Simulation summary

1. titanium oxide Ti4O5 in I4/m, #87, C replacing O (5-fold site), 20% C-doped: PBEsol+DMFT long-time d-shell moment in the paramagnet (maximum over sites) 0.160 μB, maximum equal-time d-shell moment 1.448 μB
2. Sc7Rh2Se2 in Imm2, (010) surface, 21.0 Å film: r²SCAN electron work function 3.77 eV
3. Ni-In-Bi compound NiIn6Bi2 in P-62m, #189, (10-10) surface plane, 6.9 Å slab: PBEsol (remark: doubtful) average DOS within approximately ±0.2 eV of the Fermi level 0.451 states/eV per atom
4. Hf3O in P6322, (11-20) surface, 11.0 Å film: r²SCAN surface energy per unit area 2.60 J m-2
5. Ti2AlN in P63/mmc, Cr substituting for Ti, 1 in 16: r²SCAN average DOS within approximately ±0.4 eV of the Fermi level 0.418 states/eV per atom, electron spin polarization in an energy window around EF -1.02 %, total magnetic moment per cell 1.496 μB, highest spin moment of any atom 2.161 μB
6. FeB-type TiSi in Pnma, #62: r²SCAN volume 14.7 A^3/atom
7. Cr-Rh compound CrRh2 in P-62m, #189, (10-10) surface plane, 6.1 Å slab: PBEsol surface energy per unit area 2.77 J m-2
8. Mg2In2La2PtLi in P1, #1: BEEF-vdW average DOS within approximately ±0.4 eV of the Fermi level 0.623 states/eV per atom
9. MoSi3C4 in Pmm2, #25: HSE12s average DOS within approximately ±0.4 eV of the Fermi level 0.182 states/eV per atom
10. Zn2SnSiP4 in I-4, #82, Pb replacing Si, substitution level 1/5: HSE06 calculated largest eigenvalue gap in the neighborhood of the Fermi level 1.972 eV, calculated HOMO-LUMO energy gap ΔEHL 1.972 eV
11. HfZr2S3Se3 in R3, #146: rVV10 lowest zone-center optical phonon frequency (negative if imaginary) 56.13 cm⁻¹
12. 2H-TaSe2 in P63/mmc, La substituting for Ta, 1 in 8: BEEF-vdW (remark: doubtful: the cells may differ in a second way, such as a distortion that only some of them made, so their differences needn't come from the stated change) average DOS within approximately ±0.4 eV of the Fermi level 0.557 states/eV per atom
13. Y-Pd-Sn compound Y2Pd4Sn in R-3m, #166: TM average DOS within approximately ±0.2 eV of the Fermi level 0.465 states/eV per atom
14. Zr-Ga compound Zr2Ga in P63/mmc, #194: r²SCAN average DOS within approximately ±0.2 eV of the Fermi level 0.879 states/eV per atom
15. Sc-Ir compound Sc4Ir3 in R-3m, #166: r²SCAN+SOC average DOS within approximately ±0.4 eV of the Fermi level 0.489 states/eV per atom
16. VW5N6 in P-6m2, C substituting for N (site 1 of 3), 1 in 24: r²SCAN ΔE_sub -0.54 eV
17. CrMoCN in P-3m1, (11-20) surface, 6.9 Å film: r²SCAN+rVV10 (remark: doubtful) magnetic moment per atom 0.31 μ_B/atom
18. Pd-Ni compound PdNi4 in I4/m, #87, (110) surface plane, 12.0 Å slab: HSE06 average DOS within approximately ±0.2 eV of the Fermi level 0.236 states/eV per atom, electron spin polarization in an energy window around EF -6.10 %, highest spin moment of any atom 1.030 μB
19. Sr2CaAu in Pnma, (110) surface, 9.4 Å film: MS-PBEl electron work function 2.54 eV
20. indium gallium selenide InGa3Se4 in Pm-3m, #221: PBEsol calculated band gap 0.00 eV
21. manganese cobalt telluride Mn4CoTe6 in R-3, #148: PBEsol Poisson's ratio (Voigt–Reuss–Hill average) 0.223, longitudinal acoustic velocity (polycrystalline average) 3.562 km/s, polycrystalline transverse sound velocity 2.127 km/s, Debye temperature ΘD from the average sound velocity 257.1 K
22. Y-Cu-Al compound YCu3Al2 in Cmcm, #63, Zr replacing Y, substitution level 1/4: PET-OMat-S (machine-learned potential) ΔE_sub 0.59 eV
23. Ag-Cu-Al compound AgCu2Al4 in I4mm, #107, (100) surface plane, 4.1 Å slab: r²SCAN (remark: doubtful: it includes the strain energy of another functional's geometry) surface energy per unit area 1.23 J m-2
24. Sn2Ge3STe4 in Cm, #8: MVS absorption edge at α = 10 μm⁻¹ 0.927 eV, reflectance at 589 nm 60.77 %, refractive index at a wavelength of 589 nm 4.744, extinction coefficient at 589 nm 3.922, refractive index at a wavelength of 193 nm 1.374, extinction coefficient at 193 nm 2.090